First-principles data

Compound, Symmetry, Functional, Bulk modulus [GPa], measured
Ag1 Co1 O4 Pt1, #74, r2SCAN meta-GGA, 178, -
Y3Sb2Te, Immm, r²SCAN+rVV10, 67, -
As4 Sn3, #215, r2SCAN meta-GGA, 42, -
Cm2Fe3Ge, R-3m, r2SCAN meta-GGA, 93, -
C1 Sc1, #187, DFT (PBEsol), 158, -
CuIn3P2Te2, P-4m2, r²SCAN+rVV10, 61, -
Be1 N2 Si1, #115, r²SCAN+rVV10, 249, -
Nb6SnAs, F4132, DFT-LDA, 195, -
TaTcSi, Ima2, r2SCAN meta-GGA, 255, -
Ge1 Ru3 Sc3 Si2, #189, r2SCAN meta-GGA, 165, -
ZnSiO3 ilmenite, -, r2SCAN meta-GGA, 215, "bulk modulus = 216 GPa (ilmenite, static compression XRD)"
Cu2FeO2(BO3) ludwigite, -, r²SCAN+U, 148, -
Ba2 Ge4 Se7 Te3, #9, r²SCAN+rVV10, 29, -
B6 Hf1 Ti2, #191, r²SCAN+rVV10, 260, -
Mg2PbBi2, P-3m1, r²SCAN+rVV10, 43, -
Li2 N4 Th1 W1, #7, r2SCAN meta-GGA, 70, -
Cu7 S8 Sn1, #216, r2SCAN meta-GGA, 86, -
O9 Ti3 V2, #15, r²SCAN+U, 219, -
NbVO5, P4/nmm, r2SCAN meta-GGA, 73, -
Cs2 Te3, #36, DFT (PBEsol), 15, -
Cs2 Pd1 Sn2 Te9 Tl2, #127, r²SCAN+rVV10, 23, -
Sr2RuH6, Fm-3m, r²SCAN+rVV10, 54, -
Ag3 Au1 Cu8 O6, #12, r²SCAN+U, 88, -
ordered Cd0.5Zn0.5Sb, #29, r2SCAN meta-GGA, 51, -
Ag1 Cs1 In2 Te4, #15, r2SCAN meta-GGA, 23, -
Fe2 Mg1 O6 Pd1, #146, r²SCAN+U, 191, -
Ag1 Bi1 Hg2 O12 Ti4, #71, r²SCAN+rVV10, 211, -
Cd1 Si7 Sr4, #5, r2SCAN meta-GGA, 55, -
Al1 O6 Re2, #136, r2SCAN meta-GGA, 278, -
H1 Mo4 N2, #160, DFT (PBEsol), 329, -
Ge1 Ni7 O12, #146, r²SCAN+U, 214, -
ScGe3Te6, P312, r2SCAN meta-GGA, 20, -